DFT results

Sc2O2S (scandium oxysulfide) in P-3m1, free holes | r2SCAN + spin-orbit coupling | thermopower at 300 K for a doping level of 1e+18 cm⁻³ 586 μV/K | thermopower at 300 K for a doping level of 1e+19 cm⁻³ 390 μV/K | thermopower at 300 K for a doping level of 1e+20 cm⁻³ 209 μV/K | thermopower at 300 K for a doping level of 1e+21 cm⁻³ 59 μV/K
Ca3LaRhO6 in R-3c, CB electrons | HSE06 + spin-orbit coupling | thermopower at 300 K for a doping level of 1e+18 cm⁻³ -778 μV/K | thermopower at 300 K for a doping level of 1e+19 cm⁻³ -580 μV/K | thermopower at 300 K for a doping level of 1e+20 cm⁻³ -382 μV/K | thermopower at 300 K for a doping level of 1e+21 cm⁻³ -185 μV/K
Ag2Ga2Te3Se in C2, CB electrons | r2SCAN + spin-orbit coupling (remark: The undoped crystal's own electrons and holes change the coefficient by 10 μV/K or more up to 10¹⁸ per cm³ at 900 K, and the second set's often at heavier doping and lower temperature too. Those values hang on the gap, and on giving electrons and holes the same relaxation time. r2SCAN usually makes a gap too narrow. HSE06 gives these bands a gap of 1.11 eV) | thermopower at 300 K for a doping level of 1e+18 cm⁻³ -188 μV/K | thermopower at 300 K for a doping level of 1e+19 cm⁻³ -62 μV/K
CdAl4Sb4S in R3m, free holes | r2SCAN + spin-orbit coupling (remark: The undoped crystal's own electrons and holes change the coefficient by 10 μV/K or more up to 10¹⁸ per cm³ at 900 K, and the second set's often at heavier doping and lower temperature too. Those values hang on the gap, and on giving electrons and holes the same relaxation time. r2SCAN usually makes a gap too narrow. HSE06 gives these bands a gap of 1.14 eV) | thermopower at 300 K for a doping level of 1e+18 cm⁻³ 365 μV/K | thermopower at 300 K for a doping level of 1e+19 cm⁻³ 174 μV/K | thermopower at 300 K for a doping level of 1e+20 cm⁻³ 42 μV/K
BiZnO2F in P4mm, CB electrons | HSE06 + spin-orbit coupling | thermopower at 300 K for a doping level of 1e+18 cm⁻³ -410 μV/K | thermopower at 300 K for a doping level of 1e+19 cm⁻³ -215 μV/K | thermopower at 300 K for a doping level of 1e+20 cm⁻³ -62 μV/K
matlockite-type barium fluoride chloride in P4/nmm, CB electrons | HSE06 + spin-orbit coupling | thermopower at 300 K for a doping level of 1e+18 cm⁻³ -422 μV/K | thermopower at 300 K for a doping level of 1e+19 cm⁻³ -230 μV/K | thermopower at 300 K for a doping level of 1e+20 cm⁻³ -77 μV/K
BaCdSbF in P4/nmm, CB electrons | r2SCAN + spin-orbit coupling (remark: The undoped crystal's own electrons and holes change the coefficient by 10 μV/K or more up to 10¹⁸ per cm³ at 600 K and up to 10¹⁹ at 900 K, and the second set's often at heavier doping and lower temperature too. Those values hang on the gap, and on giving electrons and holes the same relaxation time. r2SCAN usually makes a gap too narrow. HSE06 gives these bands a gap of 0.65 eV) | thermopower at 300 K for a doping level of 1e+18 cm⁻³ -367 μV/K | thermopower at 300 K for a doping level of 1e+19 cm⁻³ -182 μV/K | thermopower at 300 K for a doping level of 1e+20 cm⁻³ -44 μV/K
Hg2As3Br in C2/c, CB electrons | HSE06 + spin-orbit coupling | thermopower at 300 K for a doping level of 1e+18 cm⁻³ -435 μV/K | thermopower at 300 K for a doping level of 1e+19 cm⁻³ -243 μV/K | thermopower at 300 K for a doping level of 1e+20 cm⁻³ -98 μV/K | thermopower at 300 K for a doping level of 1e+21 cm⁻³ -27 μV/K
AgIn5Se8 in P-42m, CB electrons | r2SCAN + spin-orbit coupling (remark: The undoped crystal's own electrons and holes change the coefficient by 10 μV/K or more up to 10¹⁸ per cm³ at 900 K, and the second set's often at heavier doping and lower temperature too. Those values hang on the gap, and on giving electrons and holes the same relaxation time. r2SCAN usually makes a gap too narrow. HSE06 gives these bands a gap of 1.19 eV) | thermopower at 300 K for a doping level of 1e+18 cm⁻³ -238 μV/K | thermopower at 300 K for a doping level of 1e+19 cm⁻³ -86 μV/K | thermopower at 300 K for a doping level of 1e+20 cm⁻³ -25 μV/K
YVO2(SeO3)2 in Aem2, free holes | r2SCAN + spin-orbit coupling | thermopower at 300 K for a doping level of 1e+18 cm⁻³ 596 μV/K | thermopower at 300 K for a doping level of 1e+19 cm⁻³ 398 μV/K | thermopower at 300 K for a doping level of 1e+20 cm⁻³ 200 μV/K | thermopower at 300 K for a doping level of 1e+21 cm⁻³ 38 μV/K
Bi2ZnO4 in C2/m, free holes | HSE06 + spin-orbit coupling | thermopower at 300 K for a doping level of 1e+18 cm⁻³ 504 μV/K | thermopower at 300 K for a doping level of 1e+19 cm⁻³ 308 μV/K | thermopower at 300 K for a doping level of 1e+20 cm⁻³ 136 μV/K | thermopower at 300 K for a doping level of 1e+21 cm⁻³ 58 μV/K
KCuThS3 in Cmcm, free holes | r2SCAN + spin-orbit coupling | thermopower at 300 K for a doping level of 1e+18 cm⁻³ 644 μV/K | thermopower at 300 K for a doping level of 1e+19 cm⁻³ 446 μV/K | thermopower at 300 K for a doping level of 1e+20 cm⁻³ 255 μV/K | thermopower at 300 K for a doping level of 1e+21 cm⁻³ 108 μV/K
Ag3BiCd2O6 in C2/m, free holes | HSE06 + spin-orbit coupling | thermopower at 300 K for a doping level of 1e+18 cm⁻³ 726 μV/K | thermopower at 300 K for a doping level of 1e+19 cm⁻³ 528 μV/K | thermopower at 300 K for a doping level of 1e+20 cm⁻³ 330 μV/K | thermopower at 300 K for a doping level of 1e+21 cm⁻³ 136 μV/K
BiGa2OF7 in Imm2, CB electrons | HSE06 + spin-orbit coupling | thermopower at 300 K for a doping level of 1e+18 cm⁻³ -668 μV/K | thermopower at 300 K for a doping level of 1e+19 cm⁻³ -470 μV/K | thermopower at 300 K for a doping level of 1e+20 cm⁻³ -278 μV/K | thermopower at 300 K for a doping level of 1e+21 cm⁻³ -110 μV/K
La2ScRhO6 in P21/c, holes | r2SCAN + spin-orbit coupling (remark: The holes are so heavy that they may hop rather than move in bands, which the calculation assumes) | thermopower at 300 K for a doping level of 1e+18 cm⁻³ 708 μV/K | thermopower at 300 K for a doping level of 1e+19 cm⁻³ 510 μV/K | thermopower at 300 K for a doping level of 1e+20 cm⁻³ 316 μV/K | thermopower at 300 K for a doping level of 1e+21 cm⁻³ 144 μV/K
Mg2ScNbO6 in R3, free holes | HSE06 + spin-orbit coupling | thermopower at 300 K for a doping level of 1e+18 cm⁻³ 652 μV/K | thermopower at 300 K for a doping level of 1e+19 cm⁻³ 455 μV/K | thermopower at 300 K for a doping level of 1e+20 cm⁻³ 268 μV/K | thermopower at 300 K for a doping level of 1e+21 cm⁻³ 133 μV/K